DFT results

Q: What does HSE06 hybrid DFT give for Si-site Al complexed with H in the vicinity of the interface between SiO2 and basal-plane 4H-SiC (at a depth of 5.9 Å in 4H-SiC, measured from interface 1 between its Si face (0001) and SiO2) (remark: one site in one model; shallow levels aren't counted)?
A: The q (stable for all EF in the 4H-SiC gap) is 0.00 e.